{"compound": "As3 La1 Si1", "space_group": "No. 33", "method": "DFT (r2SCAN)", "density [g/cm³]": 5.34, "energy above competing phases [meV/atom]": 5, "cohesive energy [eV/atom]": 4.24}
{"compound": "Bi2 Fe1 O6", "space_group": "No. 5", "method": "DFT (r2SCAN)", "density [g/cm³]": 8.10, "cohesive energy [eV/atom]": 4.12}
{"compound": "P2 Zr1", "space_group": "No. 62", "method": "DFT (r2SCAN)", "density [g/cm³]": 5.03, "cohesive energy [eV/atom]": 5.24, "states at Fermi level [per eV per atom]": 0.13, "measured": "density 5.098 g/cm³ (X-ray)"}
{"compound": "Ra3In2O5F2", "space_group": "I4/mmm", "method": "DFT (r2SCAN)", "density [g/cm³]": 8.12, "energy above competing phases [meV/atom]": -2, "cohesive energy [eV/atom]": 4.80}